DFT results

| Compound | Symmetry | Case | Theory | Remark | Phononic thermal conductivity at 300 K with 1 × 10²¹ defects per cubic centimetre [W/m·K] |
|---|---|---|---|---|---|
| 4H-SiC | P63mc | Rh on Si's site, 4H polytype, hexagonal (h) Si site, charge +1, no free-carrier scattering, averaged over directions | r²SCAN + T-matrix and Boltzmann transport | this method missed its lab check on dopants that give free carriers; the defect's scattering is probably a little low; rough, as it's largely extrapolated to long waves | 62.6 |